{"formula": "HfSc", "sg": "Pmma", "xc": "phonons alone in r2SCAN, at 300 K", "electronic mean free path ℓ at T = 300 K calculated with r²SCAN [nm]": 2.5}
{"formula": "SnPd₄", "sg": "I4/m", "xc": "phonons alone in r2SCAN, at 300 K", "electronic mean free path ℓ at T = 300 K calculated with r²SCAN [nm]": 18.4}
{"formula": "SnLa₄Te₃", "sg": "P2/c", "xc": "phonons alone in r2SCAN, at 300 K", "electronic mean free path ℓ at T = 300 K calculated with r²SCAN [nm]": 7.9}
{"formula": "Ni₆La₅", "sg": "Cmmm", "xc": "phonons alone in r2SCAN, at 300 K", "electronic mean free path ℓ at T = 300 K calculated with r²SCAN [nm]": 2.2}
{"formula": "Li2Ni3Zn4", "sg": "P-3m1", "xc": "phonons alone in r2SCAN, at 300 K", "electronic mean free path ℓ at T = 300 K calculated with r²SCAN [nm]": 10.7}
{"formula": "SnCuZr", "sg": "Pnma", "xc": "phonons alone in r2SCAN, at 300 K", "electronic mean free path ℓ at T = 300 K calculated with r²SCAN [nm]": 7.1}
{"formula": "CuCaAs₂", "sg": "Pnma", "xc": "phonons alone in r2SCAN, at 300 K", "electronic mean free path ℓ at T = 300 K calculated with r²SCAN [nm]": 3.5}
{"formula": "GaTm₄S₂", "sg": "Cmcm", "xc": "phonons alone in r2SCAN, at 300 K", "electronic mean free path ℓ at T = 300 K calculated with r²SCAN [nm]": 2.9}
{"formula": "Sc6TeSe2", "sg": "P21/c", "xc": "phonons alone in r2SCAN, at 300 K", "electronic mean free path ℓ at T = 300 K calculated with r²SCAN [nm]": 2.0}
{"formula": "Li4CaGa", "sg": "Imma", "xc": "phonons alone in r2SCAN, at 300 K", "remark": "relaxed again into space group Imma", "electronic mean free path ℓ at T = 300 K calculated with r²SCAN [nm]": 5.9}
{"formula": "Y5SnTe4", "sg": "I4/m", "xc": "phonons alone in r2SCAN, at 300 K", "electronic mean free path ℓ at T = 300 K calculated with r²SCAN [nm]": 5.9}
{"formula": "Cu₃PdSr₄", "sg": "Pmm2", "xc": "phonons alone in r2SCAN, at 300 K", "electronic mean free path ℓ at T = 300 K calculated with r²SCAN [nm]": 13.9}
{"formula": "L12 ScAl3", "sg": "Pm-3m", "xc": "phonons alone in r2SCAN, at 300 K", "electronic mean free path ℓ at T = 300 K calculated with r²SCAN [nm]": 22.6}
{"formula": "ZnCuBa₂", "sg": "P6₃/mmc", "xc": "phonons alone in r2SCAN, at 300 K", "electronic mean free path ℓ at T = 300 K calculated with r²SCAN [nm]": 4.8}
{"formula": "LaPd2In2", "sg": "P21/m", "xc": "phonons alone in r2SCAN, at 300 K", "electronic mean free path ℓ at T = 300 K calculated with r²SCAN [nm]": 4.1}
{"formula": "InSc₈S₄", "sg": "I4/m", "xc": "phonons alone in r2SCAN, at 300 K", "electronic mean free path ℓ at T = 300 K calculated with r²SCAN [nm]": 8.4}
{"formula": "AlHf₃B₈", "sg": "P6/mmm", "xc": "phonons alone in r2SCAN, at 300 K", "electronic mean free path ℓ at T = 300 K calculated with r²SCAN [nm]": 22.0}
{"formula": "FeB-type TiSi", "sg": "Pnma", "xc": "phonons alone in r2SCAN, at 300 K", "electronic mean free path ℓ at T = 300 K calculated with r²SCAN [nm]": 16.0}